Computed values

With r2SCAN+rVV10 with HSE06 band edges, we obtain for a Ba<sub>2</sub>ZnN<sub>2</sub>(001) [I4/mmm]/CdS(100) [F-43m] junction a valence offset (film less substrate) of 2.04 eV and a conduction offset (film less substrate) of 1.11 eV.
Calculations on Pnma Mg2SiO4(100) on I41/amd ZrSiO4(110) with r2SCAN+rVV10 with HSE06 band edges yield a valence offset (film less substrate) of 2.53 eV and a conduction offset (film less substrate) of 2.82 eV.
With r2SCAN+rVV10 with HSE06 band edges, we obtain for a ZrO<sub>2</sub>(100) [P4<sub>2</sub>/nmc]/InP(110) [F-43m] junction a valence offset (film less substrate) of -3.36 eV and a conduction offset (film less substrate) of 0.949 eV.
With r2SCAN+rVV10 with HSE06 band edges, we obtain for an AgScO<sub>2</sub>(01-12) [R-3m]/CaF<sub>2</sub>(111) [Fm-3m] junction, fit 3 a valence offset (film less substrate) of 4.02 eV and a conduction offset (film less substrate) of -1.95 eV.
With r2SCAN+rVV10 with HSE06 band edges, we obtain for a CsF(100) [Fm-3m]/ZnTe(100) [F-43m] junction a valence offset (film less substrate) of -4.12 eV and a conduction offset (film less substrate) of 1.19 eV.
Calculations on F-43m ZnTe(100) on P4/nmm CaHCl(001) with r2SCAN+rVV10 with HSE06 band edges yield a valence offset (film less substrate) of 2.46 eV and a conduction offset (film less substrate) of -0.427 eV.
With r2SCAN+rVV10 with HSE06 band edges, we obtain for a CaF<sub>2</sub>(111) [Fm-3m]/SrTiO<sub>3</sub>(100) [Pm-3m] junction, fit 3 a valence offset (film less substrate) of -2.89 eV and a conduction offset (film less substrate) of 3.27 eV.
Calculations on a TiNb<sub>3</sub>O<sub>6</sub>(11-20) [R-3]/La<sub>2</sub>O<sub>3</sub>(0001) [P-3m1] junction with r2SCAN+rVV10 with HSE06 band edges yield a valence offset (film less substrate) of 2.43 eV and a conduction offset (film less substrate) of -1.50 eV.
With r2SCAN+rVV10 with HSE06 band edges, we obtain for a CaSe(100) [Fm-3m]/MgGeAs<sub>2</sub>(110) [I-42d] junction, fit 2 a valence offset (film less substrate) of -0.738 eV and a conduction offset (film less substrate) of 0.595 eV.
Calculations on a ZrS<sub>2</sub>(0001) [P-3m1]/DyNiSb(110) [F-43m] junction with r2SCAN+rVV10 with HSE06 band edges (remark: 4f levels left out) yield a valence offset (film less substrate) of -1.04 eV and a conduction offset (film less substrate) of 0.197 eV.
With r2SCAN+rVV10 with HSE06 band edges, we obtain for a Gd<sub>2</sub>Sn<sub>2</sub>O<sub>7</sub>(110) [Fd-3m]/InAs(110) [F-43m] junction (remark: 4f levels left out) a valence offset (film less substrate) of -2.46 eV and a conduction offset (film less substrate) of 1.81 eV.
Calculations on a BaMg<sub>2</sub>As<sub>2</sub>(10-11) [P-3m1]/SrBi<sub>2</sub>O<sub>4</sub>(100) [C2/m] junction with r2SCAN+rVV10 with HSE06 band edges yield a valence offset (film less substrate) of 2.18 eV and a conduction offset (film less substrate) of 0.225 eV.
With r2SCAN+rVV10 with HSE06 band edges, we obtain for P-3m1 CaMg2Bi2(01-11) on P-4m2 InGaSb2(001) [zincblende (100)], fit 2 a valence offset (film less substrate) of 0.254 eV and a conduction offset (film less substrate) of 0.712 eV.
Calculations on a SrSe(100) [Fm-3m]/RbSmO<sub>2</sub>(0001) [R-3m] junction with r2SCAN+rVV10 with HSE06 band edges (remark: 4f levels left out) yield a valence offset (film less substrate) of -2.01 eV and a conduction offset (film less substrate) of -3.95 eV.
With r2SCAN+rVV10 with HSE06 band edges, we obtain for a LaOCl(001) [P4/nmm]/GaAs(100) [F-43m] junction a valence offset (film less substrate) of -3.27 eV and a conduction offset (film less substrate) of 1.03 eV.
With r2SCAN+rVV10 with HSE06 band edges, we obtain for P42/mnm GeO2(110) on Fdd2 Ba3P4(010), fit 2 a valence offset (film less substrate) of -3.08 eV and a conduction offset (film less substrate) of -0.402 eV.